{"formula": "Mg2GeO4", "sg": "Fd-3m", "case": "-3% uniaxial strain along [001]", "xc": "r²SCAN", "energy difference ΔE with respect to the unstrained lattice [meV/atom]": 6.485, "σ (uniaxial, tension positive) [GPa]": -6.802}
{"formula": "InCu₂Au₃", "sg": "P6̄m2", "xc": "r²SCAN", "remark": "without LO-TO splitting", "highest Γ-point phonon frequency [cm^-1]": 212}